DFT results

HgZn2S3(11-20) surface in P3m1, trigonal, slab thickness = 9.7 Å by TM => ionization energy 5.82 eV
TiRhAs, (110)-oriented slab, roughly 8 angstroms thick, using the ordered phase's crystallographic axes by HSE03 => ionization energy 4.29 eV
Ga2BN3(100) surface in Imm2, orthorhombic, slab thickness = 5.9 Å by vdW-DF2 => ionization energy 5.72 eV
ordered W0.4Mo0.6Se2, S substitutional on Se (SSe) (site 2 of 5) in a sheet, 1 of 20 replaced by HISS (remark: doubtful) => ionization energy 5.83 eV